When Na₃NpS₆Y₂ (space group C2/m, No. 12) is calculated with DFT-r2SCAN, the net spin moment is 0.00 μB/atom. We ran DFT-r2SCAN on B₄VW₃ (space group Pmm2, No. 25) and found that its unscreened Drude plasma frequency ħω_p is 6.24 eV, its lowest unscreened intraband plasma energy over electric-field directions is 5.68 eV, its plasmonic figure of merit −ε′/ε″ at 633 nm is 0.15, its solar absorptance at zero transmittance is 36 %, its visible transmittance T_vis at a film thickness of 10 nm is 23 % and its bandwidth of hyperbolic dispersion is 0.00 eV.